Calculated properties

[rev-vdW-DF2] pseudomorphic Mo on Au(100) (remark: the same calculation in r2SCAN+rVV10 missed its lab check on wetting): energy change per atom on transferring metal from its unstrained bulk to monolayer 1 (negative when it wets) = 1.81 eV, energy per atom to add ML 2, referenced to strain-free bulk metal = -0.19 eV, energy per atom to add ML 3, referenced to strain-free bulk metal = 0.50 eV, change in surface free energy from the first ML at 0 K, with the metal chemical potential set to the bulk metal = 3.40 J/m2, binding energy per atom of the first monolayer relative to free atoms (positive = bound) = 4.95 eV, energy cost per atom of placing the first monolayer in the second layer, with the substrate's top layer above it = -1.21 eV
[HSE06-D3(BJ)//r²SCAN+rVV10 with a ωB97M-V cluster correction] silicon (100)-(2×1) with a single hydrogen on each dimer atom, etch step (*Ge)(*Si)(*SiH)SiH + H(g) → (*Si)(*SiH)SiH2 + *Ge• (H• breaking the Si-Ge back bond, from the Si side; Ge in place of one of the site's Si neighbours), simulation cell with a 1.18 nm² cross-section parallel to the surface (remark: not checked against measurements): reaction energy referenced to the separated reactants = -1.14 eV
[ωB97M-V//ωB97X-D3(BJ)] dissociation of gaseous AlCl(NH2)2 into AlCl(NH2) and NH2 (remark: not checked against measurements): ΔE_diss(0 K) = 4.66 eV
[HSE06 on r²SCAN geometries] a-InGaZnO4 model prepared by cooling at 270 K/ps, H atom (of a hydroxyl; nearest O at 0.975 and 2.09 Å; its O has Zn at 2.04 Å (which has 6 O), Zn at 2.06 Å (4 O), In at 2.24 Å (6 O)) at interstitial H (charge +1; as a hydroxyl; nearest metals Zn at 2.4 Å, Zn at 2.5 Å, Ga at 2.6 Å, In at 2.8 Å and Zn at 2.8 Å) (remark: such values missed their lab check, which had only other elements; a learned potential made the glass; includes a lasting rearrangement of the glass): ²H quadrupole coupling constant C_Q = 0.268 MHz, EFG asymmetry parameter η = 0.03
[RPBE ΔSCF on r²SCAN+rVV10 geometries] p(2×2)-O/Ir(111) (0.25 ML, fcc hollow), surface Ir atom (bonded to 9 Ir, and to S of the adsorbate; 1.1 Å below the adsorbate-free surface's top heavy atom) beside intact adsorbed EtSH, 0.98 nm⁻² coverage (remark: its lab check passed, but had no case like this): Ir 4f7/2 binding energy (referenced to the Fermi level, calibrated to one measured line) = 60.52 eV, Ir 4f7/2 BE shift from the substrate signal = -0.29 eV
[CCSD(T)//PBE0-D3(BJ)] gas-phase reaction SiH2Me2 → SiH2Me + Me: bond dissociation enthalpy, ΔH_298 = 373.5 kJ/mol
[r²SCAN-D4/SMD//B3LYP-D4] aqueous cleavage of the Si-Si bond of SiH2(OH)-SiH2PH2 (a cluster model of phosphorus-doped silicon) by OH⁻, extra explicit waters: 3, etchant: 1 M, mechanism: associative (remark: this method missed its lab check; in ωB97M-V/SMD it lies below a neighboring minimum, so is no barrier from that side): ΔG‡ of TS2 (Si–Si scission, 25 °C) measured from the separated reactants = 14.1 kJ/mol
[RPBE on rescaled rev-vdW-DF2 geometries] single I-for-Al substitution 4.3 Å under the mixed Al–Rh termination of RhAl(110) (remark: the same calculation in rev-vdW-DF2 missed its lab check on pure metals): reaction energy for substituting I for Al, consuming HI(g) and yielding ½ H2(g) and Al(s) = 6.53 eV
[PBE0-D3(BJ)//ωB97X-D3(BJ)] electron-induced heterolytic dissociation SnF4(CO) → SnF4⁻ + CO⁺ in the gas phase (remark: not checked against measurements): reaction threshold energy from thermochemistry at 0 K = 11.75 eV
[r²SCAN+rVV10] (1,3-cyclohexadiene)(methylcyclopentadienyl)iridium adsorbed on hydroxylated α-Al2O3(0001), with 15.3 bridging OH per nm², molecular adsorption, coverage 0.73 nm⁻²: shortest nonbonded Ir···H distance between adsorbate Ir and surface H = 2.96 Å, maximum adsorption-induced Ir–C bond length change = 0.013 Å
[r2SCAN meta-GGA] Cd-doped wurtzite ZnO with Cd on 41.7% of cation sites, σ = 0, single SQS configuration, Zn28Cd20O48 (remark: not checked against measurements; the gap is narrow, which makes responses unsure): piezoelectrically stiffened longitudinal sound velocity along the c axis = 5.47 km/s
[DFT (PBEsol)] interfacial F at coincident Mo(110)/3C-SiC(111) (Si-terminated), one impurity atom per 0.84 nm², near-coincidence match of 6:5 surface cells, in-plane rotation 19.5°, misfit accommodated by straining SiC 2.3% and 0.2% (remark: the same calculation in r2SCAN missed its lab check; an idealized interface, with no sites tried inside the SiC; includes a transfer of charge that parted faces wouldn't have): Δ(2γ_int) per solute atom in the Rice-Wang model, solute on the SiC fracture surface (negative = embrittling) = -4.35 eV
[optB88-vdW//rev-vdW-DF2] (CH3)2NNH2 adsorbed on Mo(110) already carrying 1.8 CH2CHCHCH2 adsorbates per square nanometre, 1.12 nm² of surface per periodic cell (remark: the same calculation in rev-vdW-DF2 missed its lab check on clean surfaces): adsorbate binding energy (negative = attractive) = -1.44 eV, coverage-induced change in adsorption energy from the clean surface (positive if weaker) = 0.36 eV
[HSE06 on r²SCAN geometries] amorphous In-Ga-Zn-O (In:Ga:Zn = 1:1:4), O atom (bonded to 4 Zn; 3.00 Å from the defect) at an O vacancy holding one H (charge -1; as H on metal; the missing O was bonded to 1 Ga and 2 Zn; nearest metals Zn at 1.6 Å, Zn at 1.7 Å, Zn at 2.1 Å, Zn at 2.2 Å and Zn at 3.3 Å) (remark: such values missed their lab check; a learned potential made the glass; it may ionize in a larger cell; metals trap two of the electrons, and in HSE06 such forms are almost never as stable as charge +1; includes a lasting rearrangement of the glass): C_Q (e²qQ/h) of ¹⁷O = -1.91 MHz
[ωB97M-V//ωB97X-D3(BJ)] gas-phase dissociation AcOMe → CH3C(O)OCH2 + H, parent molecule: methyl acetate (remark: not checked against measurements; a structure keeps a stray imaginary mode): ΔE_diss(0 K) = 4.17 eV
[harmonic transition-state theory on rev-vdW-DF2] reaction MoCl2* + H* → MoCl* + HCl* on Si-terminated tetragonal MoSi2(112) (remark: this method missed its lab check on barriers): log10 of the forward reaction rate per site in s⁻¹ at unit coverages and 200 °C = -4.6, log10 of the forward reaction rate per site in s⁻¹ at unit coverages and 300 °C = -1.4, log10 of the forward reaction rate per site in s⁻¹ at unit coverages and 400 °C = 0.9, common logarithm of the rate constant of the back reaction in s⁻¹ per site, at 300 °C and unit coverages = 10.3